Simulation summary

crystal, space group, case, theory, remark, result
α-quartz SiO2(10-10) bearing 7.6 vicinal Si-OH per nm², -, "F atom (in F5W; bonded to W; accepting an H bond from O; one of 5 alike) of the adsorbed product of the step O-H* + WF6 → O-WF5* + HF, θ = 0.76 nm⁻²", r2SCAN ΔSCF on r2SCAN+rVV10 geometries, not checked against measurements; the product may have lower forms, "F 1s binding energy minus that of F bonded to W in gaseous WF6 -1.27 eV; initial-state term of ΔEB(F 1s) relative to F attached to W in WF6 gas -0.39 eV; F 1s BE shift due to final-state effects, referenced to F bound to W in WF6 vapor -0.88 eV"
4H-silicon carbide, -, "complex of fluorine in an interstitial position and carbon-site boron, 4H polytype, charge +2, on the C site with 4 Si at 1.89 Å, atom: F with 1 B at 1.41 Å and 1 Si at 1.85 Å, part of the defect", HSE06 ΔSCF on r2SCAN geometries, "such values missed their lab check, which had only other elements", F 1s core-level binding energy shift relative to substitutional F on the C site in charge state +1 1.72 eV
calcium fluoride (CaF2), Fm-3m, "complex of hydrogen in an interstitial position and calcium-site yttrium, charge 0, atom: F with 3 Ca at 2.26 to 2.40 Å and 1 Y at 2.28 Å, 2.3 Å from the defect", HSE06 ΔSCF on r2SCAN geometries, "such values missed their lab check, which had only other elements", "EB(F 1s) − EB(F 1s, perfect crystal) 0.29 eV"
pristine monoclinic HfO2(001), -, "F atom (bonded to Xe) of intact adsorbed XeF2, θ = 0.95 nm⁻²", PBEsol ΔSCF on r2SCAN+rVV10 geometries, "not checked against measurements; the surface is metastable, as it has a lower form; at best metastable, as a reacted form is lower; less sure, as electrons probably drifted into a level that the hole pulls down", F 1s binding energy minus that of F bonded to Xe in gaseous XeF2 -1.02 eV
hexagonal La2O3, P-3m1, "F on O's site next to Zr on La's site, charge +2, on the O site with 6 La at 2.73 Å, atom: F with 5 La at 2.65 to 2.89 Å, 6 O at 2.96 to 3.18 Å and 1 Zr at 3.19 Å, part of the defect", HSE06 ΔSCF on r2SCAN geometries, "such values missed their lab check, which had only other elements", F 1s core-level binding energy shift relative to substitutional F on the O site in charge state +1 -0.13 eV
cubic Y2O3, Ia-3, "F on O's site next to Ge on Y's site, charge -2, on the Y site with 6 O at 2.25 to 2.33 Å, atom: F with 3 Y at 2.20 to 2.38 Å and 4 O at 2.75 to 2.82 Å, part of the defect", PBEsol ΔSCF on r2SCAN geometries, "such values missed their lab check, which had only other elements", F 1s core-level binding energy shift relative to substitutional F on the O site in charge state +1 -1.70 eV